Q: What does rev-vdW-DF2 give for SiSe2 in I-42d?
A: The formation energy is -0.39 eV per atom.
In experiments on SiSe2 (phase not stated), the formation enthalpy is -177.6 kJ/mol (single crystal, 298.15 K, fluorine combustion calorimetry).

Q: What does DFT-LDA give for WTiS2Se2 in R3m?
A: The formation energy is -1.07 eV per atom.

Q: What does HSE give for tetragonal AsIn2Sb in P4/nmm (remark: doubtful: it includes the strain energy of another functional's geometry)?
A: The formation energy is -0.02 eV per atom.

Task: estimate the GGA-PBEsol result for trigonal As4Ba3Cu2Mg2 in P-3m1.
Answer: formation energy -0.85 eV per atom

Q: What does optB88-vdW give for Ag4InSn3Sb4 in Pm (remark: doubtful: it includes the strain energy of another functional's geometry)?
A: The formation energy is 0.10 eV per atom.

Q: What does r²SCAN+D3(BJ)-ATM give for orthorhombic AgCuSc2 in Cmcm?
A: The formation energy is -0.27 eV per atom.

Q: What does HSE give for Ga3Al3P2Sb4 in P3m1?
A: The formation energy is -0.27 eV per atom.

Q: What does SCAN give for rhombohedral Al3AsInN3 in R3m (remark: doubtful: it includes the strain energy of another functional's geometry)?
A: The formation energy is -0.69 eV per atom.

Q: What does r²SCAN+D3(BJ)-ATM give for β-ruthenium tetraphosphide in P-1?
A: The formation energy is -0.56 eV per atom.

Q: What does PET-MAD-S 1.6 (machine-learned potential) give for orthorhombic AgAlTe2 (silver aluminium telluride) in Pmn21?
A: The formation energy is -0.37 eV per atom.

Task: estimate the GGA-PBEsol result for tetragonal AgLiRuSc3 in I4/mmm.
Answer: formation energy -0.31 eV per atom

Q: What does GGA-PBEsol give for monoclinic In4N3P in Cm?
A: The formation energy is 0.06 eV per atom.

Q: What does r²SCAN+rVV10 give for trigonal Ir2MgSn2 in P-3m1 (remark: doubtful: it includes the strain energy of another functional's geometry)?
A: The formation energy is -0.39 eV per atom.

Task: estimate the r²SCAN result for rhombohedral Al3GaIn3Sb7 in R3m.
Answer: formation energy -0.23 eV per atom

Q: What does SevenNet-l3i5 (machine-learned potential) give for monoclinic AgKS2Zn in P2/c?
A: The formation energy is -0.74 eV per atom.

Task: estimate the GGA-PBEsol result for trigonal CaCl6SbTl in P312.
Answer: formation energy -1.46 eV per atom

Q: What does PET-OMat-S (machine-learned potential) give for NbW2Ir3 in P4/mmm?
A: The formation energy is -0.37 eV per atom.

Q: What does PET-MAD-S 1.6 (machine-learned potential) give for orthorhombic Ba2NaSr in Pmmm (remark: doubtful: it relaxed to a cell whose proportions differ from the given one's by over 8%)?
A: The formation energy is 0.04 eV per atom.

Q: What does RPA@r²SCAN give for tetragonal F3Li2Na in I4/mmm?
A: The formation energy is -2.98 eV per atom.

Task: estimate the MACE-MPA-0 (machine-learned potential) result for trigonal MgS3Zn2 in P-3m1.
Answer: formation energy -0.80 eV per atom

Q: What does PET-MAD-S 1.6 (machine-learned potential) give for rhombohedral AsGaPSb in R3m?
A: The formation energy is -0.03 eV per atom.

Q: What does SevenNet-l3i5 (machine-learned potential) give for orthorhombic Al2O5Zn2 in Ima2?
A: The formation energy is -2.20 eV per atom.

Q: What does GGA-PBEsol give for tetragonal AgAl2CuS4 in I-42m?
A: The formation energy is -0.77 eV per atom.

Task: estimate the r²SCAN result for orthorhombic Hg2MgS3 in Imm2.
Answer: formation energy -0.70 eV per atom

Task: estimate the r²SCAN+rVV10 result for trigonal Nb2Ru in P-3m1.
Answer: formation energy -0.28 eV per atom

Task: estimate the r²SCAN result for tetragonal As2BaCuZn in I-4m2.
Answer: formation energy -0.69 eV per atom

Task: estimate the SOGGA result for trigonal KNaP2Zn2 in P-3m1.
Answer: formation energy -0.37 eV per atom

Task: estimate the PET-MAD-S 1.6 (machine-learned potential) result for trigonal Al3In3P5Sb in P3m1.
Answer: formation energy -0.44 eV per atom

Task: estimate the rSCAN result for NbRuNiAl in I-4m2 (remark: doubtful: it includes the strain energy of another functional's geometry).
Answer: formation energy -0.48 eV per atom

Task: estimate the PET-OMAD-S (machine-learned potential) result for monoclinic C2Ta3V in Pm.
Answer: formation energy -0.60 eV per atom

Q: What does PET-OMat-S (machine-learned potential) give for monoclinic Al2AsCd4N8P in Pm?
A: The formation energy is -0.27 eV per atom.

Q: What does r²SCAN give for hexagonal LiPSn in P63mc?
A: The formation energy is -0.12 eV per atom.